Calculated properties

1. α-cristobalite SiO2(101) with 4.9 single silanols per nm², Hf atom (in Cl3HHfInO2; bonded to O and 3 Cl, and to O of the surface) of the adsorbed product of the step In-O-H* + HfCl4 → In-O-HfCl3* + HCl (earlier: InMe3 binds at O-H and loses Me as CH4, then H2O replaces the grafted group's Me with OH, releasing CH4 (twice)), coverage 0.61 per nm²: PBEsol ΔSCF on r²SCAN+rVV10 geometries (remark: its lab check passed, but had no case like this; its calibration, in a metal, may not carry over; the product may have lower forms; less sure for a transition metal in a compound) Hf 4f7/2 core ionization energy (relative to the vacuum level of the surface with no adsorbate, calibrated using one experimental peak) 22.42 eV
2. hydroxylated α-Al2O3(0001) termination with 15.3 μ-OH/nm², Si atom (in Cl5Si2; bonded to 3 Cl and Si) of the adsorbed product of the step O-H* + Si2Cl6 → O-Si(SiCl3)Cl2* + HCl (SiCl3 = trichlorosilyl), adsorbed at a surface density of 0.73 × 10¹⁴ per cm²: HSE06 ΔSCF on r²SCAN+rVV10 geometries (remark: its lab check passed, but had no case like this; the product may have lower forms) Si 2p3/2 core ionization energy (relative to the vacuum level of the surface with no adsorbate, calibrated using one experimental peak) 106.04 eV
3. gas-phase oxidative addition Ir(EtCp) + H2O → IrH(EtCp)(OH): ωB97M-V//ωB97X-D3(BJ) (remark: this method missed its lab check on activation energies; strong spin-orbit coupling is left out) transition-state enthalpy relative to the separated reactants at 298 K for the triplet pathway -30.3 kJ/mol
4. wurtzite CdS, Fe_i defect: r²SCAN+rVV10 nearest-neighbour distance dNN of Fe (neighbour: S), charge +2 2.27 Å, nearest-neighbour distance dNN of Fe (neighbour: S), charge +1 2.26 Å
5. gas-phase dissociative ionization e⁻ + AlH2(hmds) → AlH(hmds) + H⁺ + 2 e⁻, hmds: bis(trimethylsilyl)amido: ωB97M-V//ωB97X-D3(BJ) (remark: not checked against measurements) thermodynamic threshold (T = 0 K) 17.12 eV
6. gaseous Si3H8, name: trisilane: ωB97M-V//ωB97X-D3(BJ) (remark: the ion is at best metastable) Si 3p character of the excess-electron orbital in the relaxed anion 56 %, Si 3s character of the excess-electron orbital in the relaxed anion 24 %, H 1s character of the excess-electron orbital in the relaxed anion 14 %, fraction of the relaxed anion's excess-electron orbital outside the occupied free-atom shells 6 %, rms radius of the anion orbital holding the extra electron after geometry relaxation 2.8 Å
7. YZnGe [P63/mmc, hexagonal], structure optimized with r2SCAN: r2SCAN ⟨vF⟩ 5.83 ×10⁵ m/s
8. pristine (0001) facet of β-phase Si3N4, O atom (bonded to H and C) of intact adsorbed acetic acid, adsorbed at a surface density of 0.67 × 10¹⁴ per cm²: HSE06 ΔSCF on r²SCAN+rVV10 geometries (remark: not checked against measurements; the surface is metastable, as it has a lower form; at best metastable, as a reacted form is lower) O 1s binding energy shift relative to O bonded to H and C in gas-phase AcOH -2.15 eV
9. surface reaction AlCl2_ads → AlCl_ads + Cl_ads on single-crystal Mo(321): optB88-vdW//rev-vdW-DF2 (remark: the same calculation in rev-vdW-DF2 missed its lab check) ETS − EIS, with the adsorbed reactant as initial state 0.13 eV
10. gas-phase dissociative electron attachment e⁻ + SiCp → Si⁻ + Cp: CCSD(T)//ωB97X-D3(BJ) (remark: not checked against measurements) thermodynamic threshold (T = 0 K) 1.59 eV
11. single Co adatom at a square-microfacet (A-type) step on the Al(111) surface: transition-state theory on RPBE with r²SCAN+rVV10's prefactor (remark: the same calculation in r2SCAN+rVV10 missed its lab check on barriers; the adatom is metastable, as it's lower once it enters or rearranges the surface) single-path rate of terrace migration by hopping at 25 °C 3e+09 s⁻¹, single-path rate of terrace migration by hopping at 100 °C 1.2e+10 s⁻¹, single-path rate of terrace migration by hopping at 250 °C 6.2e+10 s⁻¹, single-path rate of terrace migration by hopping at 400 °C 1.5e+11 s⁻¹
12. ordered Hf0.5Zr0.5O2 [Pc, monoclinic], Pt_i defect, alloy with ordered site occupancies, in the most stable geometry found along its diffusion pathway: r2SCAN (remark: a rival form or path lies close; not checked against measurements) trace of the relaxation volume tensor for q = +2, EF at the VBM 21.8 Å3, relaxation volume for q = +2, EF at the CBM 26.0 Å3
13. the reaction CH2OH* → CHOH* + H* on Si-terminated tetragonal WSi2(112): harmonic transition-state theory on RPBE//rev-vdW-DF2 log10 of the forward rate constant in s⁻¹ at 200 °C -4.0, log10 of the forward rate constant in s⁻¹ at 300 °C -1.1, log10 of the forward rate constant in s⁻¹ at 400 °C 0.9
14. gaseous BeBr2, name: beryllium dibromide: PBE0-D3(BJ)//ωB97X-D3(BJ) (remark: not checked against measurements) vertical ionisation energy (VIE) 10.78 eV, adiabatic ionization potential 10.81 eV, adiabatic electron affinity (AEA) 0.58 eV, VDE (anion) 1.61 eV
15. Sn in place of one Ni atom 2.0 Å below the ferromagnetic Ni(111) surface: RPBE on rescaled rev-vdW-DF2 geometries (remark: the same calculation in rev-vdW-DF2 missed its lab check on pure metals) substitution energy (Sn taken from solid α-Sn, Ni returned to ferromagnetic solid Ni) 0.04 eV, solute segregation energy (zero at the corresponding site 4.0 Å deep, negative where this site is more stable) -0.01 eV
16. gas-phase dissociation NbMe⁺ → Nb + CH3⁺: ωB97M-V//ωB97X-D3(BJ) (remark: not checked against measurements) ΔE_diss(0 K) 5.66 eV
17. pristine Ru(0001), reaction [C3H7O]* + Ru(EtCp)2 → EtCp* + [C3H7O]Ru(EtCp) (Ru(EtCp)2 = bis(ethylcyclopentadienyl)ruthenium) at a full inhibitor layer of isopropanol (bound by iPrOH → C3H7O* + ½ H2; 3.8 per nm²), A = 1.57 nm² per cell: r²SCAN+rVV10 (remark: not checked against measurements; from a constrained structure, not a true saddle; the products lie above the transition state; the top may be a constrained point on the way into the layer) energy of the transition state with respect to the separated reactants 1.49 eV
18. SiH3Cl adsorption on Si-terminated MnP-type RhSi(011), axes ordered b < a < c: detailed balance with unit sticking on optB88-vdW//rev-vdW-DF2 (remark: the same calculation in rev-vdW-DF2 missed its lab check on binding energies; some starts fell apart, so it may be short-lived) log10 k_des (s⁻¹) at 200 °C 10.4, log10 k_des (s⁻¹) at 300 °C 11.3, log10 k_des (s⁻¹) at 400 °C 11.9
19. Ni on Te's site in free-standing monolayer 2H-MoTe2: HSE06 (remark: such sites, shapes and spins missed their lab check) d_min(Ni–Mo) in charge state -1 2.58 Å, net atomic charge of Ni from Bader analysis, charge state -1 -0.01 e, total spin magnetisation (q = -2) 2 μB, d_min(Ni–Mo) in charge state -2 2.53 Å, net atomic charge of Ni from Bader analysis, charge state -2 -0.05 e
20. amorphous indium-gallium oxide (1:2 In:Ga), O atom (bonded to 2 In and 2 Ga; 2.74 Å from the defect) at interstitial H (charge -1; as a hydroxyl; nearest metals Ga at 2.5 Å, In at 2.6 Å, Ga at 2.6 Å, In at 2.8 Å and Ga at 2.9 Å): r2SCAN (remark: not checked against measurements; a learned potential made the glass; metals trap two of the electrons, and in HSE06 such forms are almost never as stable as charge +1; includes a lasting rearrangement of the glass; without the cell's charged background, about 0.2 eV higher per unit of positive charge; with the core hole its sign may differ) O 1s BE shift (initial state only) vs. mean O BE of the defect-free film -0.48 eV, O 1s BE shift (initial state only, same atom, defective minus pristine) -0.13 eV
21. amorphous indium gallium zinc oxide with an atomic ratio of In:Ga:Zn = 1:2:1, In atom (bonded to 6 O at 2.07 to 2.52 Å), melt-quench model no. 2, without defects: LAK on r²SCAN geometries (remark: such values missed their lab check, which had only other elements; a learned potential made the glass) C_Q (e²qQ/h) of ¹¹⁵In -208 MHz
22. the gas-phase ion-pair formation e⁻ + AsHMe2 → AsMe2⁺ + H⁻ + e⁻: r²SCAN-D4//ωB97X-D3(BJ) (remark: not checked against measurements) thermodynamic threshold (T = 0 K) 10.24 eV
23. the aqueous cleavage of the As-O bond of As(OH)2-OAs(OH)2 (a cluster model of the native oxide of a III-V compound of As) by HCl, 3 further explicit waters, etchant at 1 mol/L, its parts already together, direct path with no adduct: B3LYP-D4/C-PCM (remark: this method missed its lab check) ΔG(lower → upper point) at T = 25 °C using the barrier-determining pair from ωB97M-V 30.1 kJ/mol
24. HF2⁻-induced splitting of Si(OH)3-N(CH3)2 (SiCN model cluster) at its Si–N bond under aqueous conditions, associative attack at 1 molar etchant, with 3 more water molecules included explicitly: LC-ωPBE-D3(BJ)/SMD//B3LYP-D4 (remark: this method missed its lab check; ωB97M-V's Si-N barriers are far below those from measured etch rates) Gibbs energy of activation at 25 °C taken as the largest increase from the reactants or any preceding minimum 29.4 kJ/mol, decadic logarithm of the Eyring–Polanyi rate per bond in s⁻¹ at 25 °C with etchant at 1 mol dm⁻³ 7.6